Calculated properties

Q: What does GGA-PBEsol give for WV4 (#87)?
A: The density of states within about 0.2 eV of the Fermi energy is 1.380 states/eV per atom.

Task: estimate the r2SCAN+rVV10 result for Ta5VPtSb (#25).
Answer: density of states within about 0.2 eV of the Fermi energy 0.907 states/eV per atom, near-EF spin polarization 10.65 % and largest local spin magnetic moment μ_spin 1.297 μ_B